Within r²SCAN+SOC, a vanadium atom occupying a tantalum lattice site (site 1 of 2) in HfTa3C4 [I4/mmm, no. 139] (1 in 12) (remark: doubtful: it includes the strain energy of another functional's geometry) is found to have a substitution energy of 0.66 eV.

Ga substituting for In in WPt6In [P4/mmm] (1 in 4) was studied in SevenNet-l3i5 (machine-learned potential), where its substitution energy equals -0.06 eV.

Within r2SCAN, a lead atom occupying a gallium lattice site (PbGa) in Ta4GaP [P4/mcc, no. 124] (1 in 4) is found to have a substitution energy of 3.21 eV.

Sn substituting for W in WP2 [C2/m] (1 in 12) was studied in PET-MAD-S 1.6 (machine-learned potential), where its substitution energy equals 3.31 eV.